Relaxed structures from a DFT study of interstitial Be at the Sb core of the 90° Shockley partial in GaSb (F-43m)

They can include metastable forms and reference structures, such as a clean host or a free molecule. Learned potentials proposed many of the starting structures, and made any amorphous part.

The defect in the dipole's cell (BeGa288Sb288), relaxed in r2SCAN:
577
Lattice="21.2393 -21.3152 0.0118 23.7565 21.3152 -0.032 0 0 17.3492" pbc="T T T"
Sb 22.125 -18.212 0.025
Ga 24.599 -17.319 0.019
Sb 24.486 -14.664 0.011
Sb 16.99 -14.626 0.018
Ga 19.496 -13.747 0.018
Ga 26.95 -13.739 0.001
Sb 11.88 -11.105 0.023
Sb 19.445 -11.086 0.012
Ga 21.951 -10.213 0.006
Sb 21.965 -7.555 0.005
Ga 31.872 -6.801 -0.002
Ga 24.469 -6.677 -0.002
Ga 9.301 -6.627 0.021
Ga 16.976 -6.645 0.001
Sb 31.883 -4.179 -0.004
Sb 9.208 -3.962 0.024
Sb 24.559 -4.018 -0.006
Sb 39.16 -4.027 0.032
Ga 27.07 -3.175 -0.007
Ga 4.146 -3.11 0.025
Ga 19.64 -3.106 -0.002
Sb 19.987 -0.458 -0.004
Sb 41.3 -0.449 0.026
Ga 1.242 0.447 0.048
Ga 38.778 0.471 0.039
Sb 30.487 3.018 0.004
Sb 22.844 3.109 -0.005
Sb 38.369 3.117 0.014
Sb 15.515 3.236 -0.003
Ga 25.369 4.014 0
Ga 40.872 4.03 -0.003
Ga 17.99 4.063 -0.001
Sb 33.121 6.524 0.024
Sb 18.062 6.696 -0.001
Sb 25.497 6.669 -0.003
Ga 28.022 7.543 -0.002
Ga 35.642 7.511 0.003
Ga 20.544 7.576 -0.006
Sb 20.567 10.223 -0.002
Sb 28.063 10.205 -0.003
Ga 15.601 11.06 0.012
Ga 23.055 11.114 -0.007
Ga 30.586 11.08 0.012
Sb 15.567 13.699 0.043
Sb 23.016 13.769 -0.006
Sb 30.556 13.752 -0.001
Ga 18.024 14.633 0.007
Ga 25.511 14.653 -0.008
Sb 25.406 17.309 -0.009
Ga 20.377 18.206 0.007
Ga 34.327 -3.266 0.077
Sb 3.78 -0.453 0.107
Ga 8.6 0.425 0.083
Ga 33.181 3.798 0.061
Sb 34.197 -0.614 0.184
Ga 29.705 0.459 0.264
Ga 14.937 0.679 0.34
Ga 12.652 0.664 1.343
Sb 13.22 -3.863 2.006
Sb 11.878 3.156 2.025
Sb 30.627 -11.1 2.138
Ga 13.168 -6.552 2.098
Ga 30.699 -3.229 2.14
Ga 15.846 -3.046 2.143
Ga 7.035 4.051 2.125
Ga 14.288 4.15 2.131
Ga 9.42 7.588 2.094
Sb 18.397 -18.184 2.198
Ga 20.886 -17.295 2.194
Sb 20.758 -14.643 2.185
Sb 28.193 -14.626 2.154
Ga 23.248 -13.765 2.178
Ga 15.713 -13.741 2.192
Sb 15.674 -11.069 2.177
Sb 23.191 -11.112 2.173
Ga 33.129 -10.286 2.154
Ga 10.625 -10.17 2.196
Ga 18.194 -10.186 2.185
Ga 25.678 -10.226 2.171
Sb 33.11 -7.662 2.156
Sb 25.683 -7.58 2.167
Sb 10.631 -7.472 2.184
Sb 18.211 -7.519 2.189
Ga 20.736 -6.652 2.179
Ga 28.175 -6.728 2.155
Ga 35.565 -6.737 2.22
Sb 28.231 -4.084 2.163
Sb 5.454 -3.977 2.202
Sb 20.845 -3.991 2.184
Ga 23.368 -3.097 2.171
Ga 37.937 -3.121 2.21
Ga 7.96 -3.026 2.236
Sb 31.224 -0.636 2.21
Sb 37.595 -0.469 2.24
Sb 16.399 -0.431 2.241
Sb 23.643 -0.442 2.173
Ga 18.887 0.452 2.199
Ga 26.161 0.478 2.154
Ga 42.535 0.481 2.164
Sb 4.6 3.096 2.177
Sb 19.142 3.107 2.169
Sb 26.625 3.11 2.157
Ga 21.636 4.009 2.169
Ga 29.205 3.977 2.175
Ga 37.063 3.99 2.193
Sb 29.299 6.647 2.157
Sb 21.758 6.665 2.163
Sb 36.955 6.656 2.173
Sb 14.351 6.76 2.162
Ga 31.862 7.469 2.192
Ga 16.842 7.573 2.168
Ga 24.256 7.566 2.165
Sb 16.847 10.207 2.176
Sb 24.3 10.224 2.164
Sb 31.878 10.173 2.173
Ga 19.322 11.103 2.165
Ga 26.808 11.111 2.164
Sb 19.28 13.751 2.166
Sb 26.784 13.774 2.164
Ga 21.756 14.646 2.164
Ga 29.295 14.673 2.169
Sb 21.645 17.299 2.161
Ga 24.118 18.194 2.157
Sb 23.791 20.854 2.168
Sb 35.512 -4.094 2.267
Ga 5.088 0.453 2.26
Sb 34.549 3.005 2.257
Sb 7.678 -0.363 2.421
Ga 35.021 0.374 2.491
Sb 12.663 -0.381 3.873
Ga 12.072 -2.976 4.229
Ga 29.843 0.475 4.222
Ga 10.674 4.106 4.224
Sb 10.659 6.735 4.248
Sb 24.486 -14.661 4.348
Ga 26.963 -13.774 4.338
Sb 19.456 -11.088 4.348
Sb 26.905 -11.128 4.334
Ga 29.387 -10.261 4.316
Ga 14.397 -10.155 4.337
Ga 21.961 -10.212 4.344
Sb 21.981 -7.554 4.341
Sb 29.375 -7.631 4.324
Sb 14.404 -7.462 4.308
Ga 31.872 -6.846 4.321
Ga 24.481 -6.662 4.336
Sb 31.861 -4.235 4.293
Sb 24.585 -4.005 4.333
Sb 39.201 -4.038 4.346
Ga 27.088 -3.122 4.328
Sb 27.364 -0.466 4.289
Sb 41.383 -0.443 4.341
Ga 1.254 0.456 4.348
Ga 38.89 0.493 4.304
Sb 15.434 3.101 4.274
Sb 22.857 3.111 4.335
Sb 30.483 3.06 4.326
Sb 8.209 3.224 4.328
Ga 17.918 3.99 4.332
Ga 25.385 4.015 4.328
Ga 40.887 4.035 4.34
Sb 18.033 6.644 4.332
Sb 25.511 6.676 4.327
Ga 20.519 7.543 4.33
Ga 35.646 7.514 4.344
Ga 13.13 7.602 4.331
Ga 28.039 7.558 4.326
Sb 13.119 10.224 4.333
Sb 20.553 10.196 4.328
Sb 28.089 10.23 4.326
Ga 15.609 11.072 4.341
Ga 23.041 11.097 4.333
Ga 30.617 11.126 4.33
Sb 23.006 13.753 4.332
Sb 30.621 13.818 4.328
Ga 18.043 14.628 4.336
Ga 25.498 14.64 4.331
Sb 25.383 17.295 4.329
Ga 20.411 18.206 4.333
Sb 22.134 -18.205 4.364
Ga 24.61 -17.31 4.36
Sb 17.003 -14.625 4.357
Ga 19.507 -13.746 4.356
Sb 11.884 -11.104 4.362
Ga 16.95 -6.605 4.357
Ga 9.385 -6.505 4.361
Sb 17.031 -3.934 4.366
Sb 9.408 -3.794 4.364
Ga 4.113 -3.122 4.359
Ga 19.601 -3.084 4.351
Sb 3.762 -0.462 4.362
Sb 19.948 -0.435 4.43
Ga 15.147 0.43 4.391
Ga 22.482 0.466 4.381
Sb 38.39 3.123 4.356
Ga 33.16 3.809 4.407
Sb 33.126 6.531 4.372
Sb 15.583 13.706 4.357
Ga 34.276 -3.268 4.46
Ga 8.79 0.657 4.695
Sb 33.898 -0.661 4.796
Ga 11.07 0.649 5.699
Sb 31.205 -0.618 6.206
Ga 30.758 -3.215 6.436
Sb 11.822 3.138 6.372
Ga 9.431 7.572 6.438
Sb 18.394 -18.194 6.545
Ga 20.884 -17.299 6.538
Sb 20.758 -14.643 6.529
Sb 28.192 -14.617 6.522
Ga 23.251 -13.763 6.521
Ga 15.714 -13.74 6.519
Sb 15.676 -11.07 6.501
Sb 23.197 -11.106 6.515
Sb 30.633 -11.107 6.481
Ga 10.623 -10.169 6.526
Ga 18.197 -10.195 6.513
Ga 25.686 -10.215 6.5
Ga 33.117 -10.247 6.511
Sb 25.699 -7.563 6.503
Sb 33.108 -7.621 6.513
Sb 10.629 -7.474 6.528
Sb 18.223 -7.533 6.506
Ga 35.592 -6.776 6.547
Ga 20.745 -6.657 6.507
Ga 28.193 -6.698 6.491
Ga 13.163 -6.553 6.498
Sb 28.267 -4.05 6.492
Sb 5.427 -4.012 6.516
Sb 20.861 -3.999 6.502
Sb 13.207 -3.862 6.487
Ga 7.919 -3.055 6.513
Ga 23.384 -3.1 6.502
Ga 37.967 -3.145 6.503
Sb 23.73 -0.451 6.508
Sb 37.747 -0.478 6.451
Ga 26.239 0.478 6.482
Ga 42.582 0.473 6.507
Sb 4.6 3.109 6.519
Sb 19.118 3.098 6.506
Sb 26.628 3.118 6.49
Ga 14.305 4.006 6.46
Ga 21.628 3.998 6.5
Ga 29.192 3.989 6.479
Ga 37.063 3.984 6.534
Ga 7.045 4.062 6.525
Sb 14.331 6.655 6.477
Sb 21.752 6.658 6.5
Sb 29.292 6.655 6.492
Sb 36.961 6.653 6.511
Ga 16.812 7.541 6.495
Ga 31.841 7.509 6.507
Ga 24.256 7.551 6.497
Sb 16.836 10.184 6.505
Sb 24.297 10.209 6.499
Sb 31.868 10.198 6.501
Ga 19.318 11.076 6.496
Ga 26.804 11.091 6.497
Sb 19.288 13.723 6.492
Sb 26.773 13.753 6.496
Ga 21.76 14.643 6.502
Ga 29.28 14.643 6.492
Sb 21.657 17.298 6.501
Ga 24.131 18.201 6.505
Sb 23.86 20.868 6.517
Sb 35.559 -4.147 6.576
Ga 15.798 -3.003 6.559
Sb 7.337 -0.439 6.618
Ga 4.859 0.447 6.57
Ga 18.654 0.459 6.593
Sb 34.554 3.011 6.609
Sb 16.056 -0.344 6.743
Ga 35.261 0.414 6.8
Sb 11.066 -0.414 8.208
Ga 30.087 0.433 8.489
Ga 29.412 -10.209 8.647
Sb 14.439 -7.515 8.643
Ga 11.702 -3.006 8.557
Sb 27.508 -0.457 8.588
Ga 38.9 0.422 8.62
Sb 30.476 3.073 8.625
Ga 10.687 4.084 8.558
Sb 10.649 6.71 8.605
Ga 13.132 7.555 8.641
Sb 13.124 10.182 8.645
Sb 22.139 -18.208 8.708
Ga 24.61 -17.309 8.699
Sb 24.499 -14.652 8.689
Sb 16.983 -14.635 8.695
Ga 19.492 -13.748 8.695
Ga 26.963 -13.719 8.678
Sb 11.882 -11.099 8.698
Sb 19.446 -11.086 8.688
Sb 26.922 -11.077 8.672
Ga 14.405 -10.193 8.673
Ga 21.955 -10.206 8.682
Sb 29.423 -7.563 8.659
Sb 21.978 -7.546 8.681
Ga 24.484 -6.657 8.672
Ga 31.912 -6.693 8.669
Ga 9.298 -6.624 8.696
Ga 16.976 -6.644 8.678
Sb 39.202 -4.089 8.652
Sb 9.205 -3.96 8.7
Sb 17.094 -3.983 8.671
Sb 24.598 -3.997 8.669
Sb 31.954 -4.04 8.654
Ga 4.149 -3.115 8.706
Ga 19.642 -3.103 8.676
Ga 27.108 -3.099 8.654
Sb 20.005 -0.456 8.676
Sb 41.395 -0.462 8.668
Ga 22.522 0.463 8.663
Sb 8.271 3.103 8.663
Sb 22.855 3.11 8.668
Sb 38.368 3.058 8.693
Sb 15.516 3.234 8.671
Ga 33.085 3.894 8.698
Ga 25.385 4.008 8.662
Ga 40.86 4.021 8.683
Ga 17.989 4.069 8.672
Sb 33.107 6.588 8.676
Sb 18.061 6.702 8.669
Sb 25.502 6.665 8.668
Ga 28.029 7.536 8.668
Ga 35.635 7.521 8.67
Ga 20.545 7.578 8.669
Sb 20.567 10.224 8.672
Sb 28.064 10.201 8.67
Ga 15.607 11.049 8.678
Ga 23.057 11.11 8.669
Ga 30.584 11.08 8.674
Sb 15.581 13.682 8.703
Sb 23.019 13.764 8.672
Sb 30.554 13.752 8.669
Ga 18.048 14.587 8.658
Ga 25.514 14.647 8.672
Sb 25.409 17.304 8.672
Ga 20.402 18.187 8.668
Ga 34.459 -3.269 8.802
Sb 3.8 -0.456 8.799
Ga 8.595 0.424 8.762
Ga 1.274 0.452 8.752
Ga 14.935 0.678 9.016
Sb 34.99 -0.693 9.256
Ga 12.65 0.664 10.018
Sb 37.577 -0.647 10.641
Sb 13.219 -3.861 10.68
Sb 11.878 3.155 10.699
Sb 28.194 -14.626 10.829
Sb 23.202 -11.101 10.846
Sb 30.624 -11.102 10.812
Ga 33.122 -10.289 10.819
Ga 25.69 -10.205 10.843
Sb 33.105 -7.664 10.816
Sb 25.709 -7.553 10.838
Ga 28.202 -6.674 10.824
Ga 13.168 -6.549 10.772
Sb 28.294 -4.017 10.821
Ga 37.998 -3.257 10.839
Ga 30.789 -3.152 10.832
Ga 23.381 -3.092 10.835
Ga 15.845 -3.044 10.816
Sb 31.057 -0.489 10.758
Sb 23.722 -0.442 10.833
Ga 26.278 0.461 10.781
Ga 42.524 0.47 10.849
Sb 19.146 3.112 10.841
Sb 26.637 3.105 10.824
Ga 36.946 3.856 10.839
Ga 21.643 4.012 10.84
Ga 29.209 3.96 10.822
Ga 7.037 4.05 10.801
Ga 14.288 4.148 10.804
Sb 29.302 6.634 10.831
Sb 36.891 6.567 10.833
Sb 21.76 6.668 10.84
Sb 14.353 6.756 10.835
Ga 9.419 7.586 10.768
Ga 16.844 7.571 10.841
Ga 24.263 7.562 10.838
Sb 16.849 10.202 10.849
Sb 24.301 10.221 10.842
Sb 31.87 10.191 10.845
Ga 19.324 11.099 10.843
Ga 26.812 11.1 10.844
Sb 19.28 13.744 10.846
Sb 26.785 13.765 10.845
Ga 21.757 14.639 10.841
Ga 29.295 14.664 10.847
Sb 21.644 17.29 10.838
Ga 24.116 18.19 10.837
Sb 18.401 -18.193 10.87
Ga 20.89 -17.294 10.872
Sb 20.759 -14.641 10.859
Ga 15.663 -13.795 10.861
Ga 23.251 -13.757 10.852
Sb 15.651 -11.106 10.85
Ga 10.623 -10.165 10.868
Ga 18.176 -10.207 10.858
Sb 10.63 -7.468 10.858
Sb 18.206 -7.534 10.863
Ga 35.587 -6.839 10.913
Ga 20.733 -6.657 10.851
Sb 5.454 -3.984 10.883
Sb 20.854 -3.993 10.856
Ga 7.958 -3.028 10.915
Sb 16.402 -0.429 10.914
Ga 18.89 0.456 10.869
Sb 34.292 3.001 10.917
Sb 4.605 3.095 10.856
Ga 31.847 7.498 10.858
Sb 23.784 20.85 10.856
Sb 35.57 -4.218 10.97
Ga 5.092 0.451 10.951
Sb 7.68 -0.365 11.104
Ga 33.522 0.436 11.119
Sb 12.664 -0.381 12.547
Ga 12.072 -2.976 12.904
Ga 38.665 0.449 12.936
Ga 29.89 0.471 12.933
Sb 15.436 3.103 12.948
Ga 10.675 4.102 12.898
Sb 10.658 6.73 12.92
Sb 22.137 -18.208 13.038
Ga 24.611 -17.31 13.034
Sb 16.976 -14.651 13.024
Sb 24.485 -14.661 13.021
Ga 19.488 -13.762 13.024
Ga 26.962 -13.773 13.011
Sb 11.883 -11.106 13.029
Sb 19.446 -11.101 13.019
Sb 26.904 -11.127 13.007
Ga 29.384 -10.259 12.987
Ga 14.394 -10.158 13.007
Ga 21.954 -10.218 13.014
Sb 21.98 -7.558 13.011
Sb 29.369 -7.626 12.993
Sb 14.404 -7.465 12.979
Ga 31.869 -6.86 12.985
Ga 24.482 -6.661 13.004
Ga 16.949 -6.607 13.027
Ga 9.384 -6.507 13.037
Sb 31.875 -4.244 12.969
Sb 39.194 -4.056 13.047
Sb 24.594 -4.003 12.998
Sb 17.033 -3.934 13.036
Sb 9.409 -3.797 13.04
Ga 4.109 -3.126 13.038
Ga 19.603 -3.082 13.017
Ga 27.098 -3.115 12.987
Sb 3.748 -0.466 13.046
Sb 27.401 -0.46 12.99
Sb 41.235 -0.462 12.953
Ga 1.233 0.45 13.038
Ga 22.507 0.461 13.024
Sb 22.864 3.109 13.006
Sb 30.452 3.076 13.026
Sb 38.331 3.096 12.998
Sb 8.21 3.221 13.003
Ga 17.92 3.992 13.004
Ga 25.394 4.009 12.995
Ga 40.854 4.004 12.993
Sb 18.032 6.647 13.008
Sb 25.517 6.67 13.003
Ga 20.518 7.548 13.008
Ga 28.05 7.536 13.009
Ga 35.638 7.511 13.008
Ga 13.129 7.596 13
Sb 13.117 10.216 12.998
Sb 20.549 10.202 13.013
Sb 28.092 10.214 13.009
Ga 15.614 11.037 13.028
Ga 23.039 11.097 13.011
Ga 30.617 11.12 13.015
Sb 23 13.754 13.014
Sb 30.621 13.813 13.009
Ga 18.04 14.611 13.023
Ga 25.494 14.638 13.008
Sb 25.377 17.294 13.009
Ga 20.396 18.2 13.003
Ga 34.304 -3.327 13.113
Sb 19.964 -0.434 13.091
Ga 15.147 0.431 13.063
Ga 33.076 3.908 13.091
Sb 33.1 6.595 13.058
Sb 15.592 13.662 13.06
Ga 8.796 0.655 13.373
Sb 33.849 -0.729 13.494
Ga 11.075 0.65 14.376
Sb 31.274 -0.696 14.907
Sb 11.823 3.139 15.047
Ga 30.754 -3.302 15.139
Ga 26.202 0.497 15.126
Ga 14.306 4.008 15.134
Ga 9.429 7.565 15.109
Sb 18.373 -18.199 15.201
Ga 20.871 -17.31 15.201
Sb 20.747 -14.653 15.197
Sb 28.19 -14.622 15.194
Ga 23.242 -13.771 15.191
Ga 15.715 -13.738 15.192
Sb 15.676 -11.069 15.172
Sb 23.189 -11.114 15.186
Sb 30.628 -11.115 15.151
Ga 33.116 -10.266 15.177
Ga 10.624 -10.175 15.201
Ga 18.196 -10.196 15.185
Ga 25.678 -10.224 15.173
Sb 25.688 -7.572 15.174
Sb 33.099 -7.645 15.178
Sb 10.63 -7.479 15.201
Sb 18.221 -7.534 15.177
Ga 35.579 -6.793 15.228
Ga 20.743 -6.66 15.177
Ga 28.181 -6.709 15.164
Ga 13.164 -6.555 15.17
Sb 28.246 -4.059 15.161
Sb 5.428 -4.014 15.192
Sb 20.856 -4.001 15.17
Sb 13.208 -3.863 15.159
Ga 37.934 -3.157 15.202
Ga 7.92 -3.056 15.187
Ga 23.379 -3.106 15.163
Ga 15.799 -3.003 15.229
Sb 23.71 -0.455 15.178
Sb 37.68 -0.492 15.185
Ga 4.861 0.446 15.242
Ga 42.445 0.454 15.162
Sb 34.549 3.044 15.217
Sb 4.6 3.107 15.193
Sb 19.118 3.097 15.178
Sb 26.615 3.123 15.183
Ga 21.628 3.995 15.169
Ga 29.186 3.961 15.19
Ga 37.058 4.003 15.194
Ga 7.046 4.06 15.198
Sb 29.296 6.634 15.195
Sb 14.33 6.657 15.152
Sb 21.752 6.656 15.173
Sb 36.96 6.666 15.177
Ga 16.814 7.534 15.178
Ga 24.256 7.549 15.17
Ga 31.839 7.504 15.221
Sb 16.837 10.176 15.197
Sb 24.297 10.208 15.174
Sb 31.868 10.194 15.195
Ga 19.312 11.088 15.183
Ga 26.805 11.09 15.172
Sb 19.274 13.74 15.194
Sb 26.772 13.751 15.171
Ga 29.28 14.641 15.169
Ga 21.747 14.653 15.181
Sb 21.635 17.312 15.185
Ga 24.113 18.205 15.179
Sb 23.771 20.865 15.176
Sb 35.531 -4.163 15.267
Sb 7.339 -0.44 15.293
Ga 18.655 0.458 15.253
Sb 16.057 -0.343 15.412
Ga 35.235 0.464 15.368
Sb 11.07 -0.415 16.883
Ga 11.705 -3.008 17.231
Be 31.923 -0.16 17.2
Ga 10.688 4.086 17.233
Sb 26.902 -11.102 17.346
Ga 14.406 -10.195 17.346
Ga 29.391 -10.249 17.319
Sb 29.381 -7.615 17.332
Sb 14.438 -7.517 17.316
Sb 17.091 -3.984 17.343
Sb 27.303 -0.508 17.305
Ga 22.494 0.465 17.327
Sb 8.272 3.103 17.337
Sb 10.649 6.713 17.279
Ga 13.132 7.558 17.317
Sb 13.121 10.185 17.322
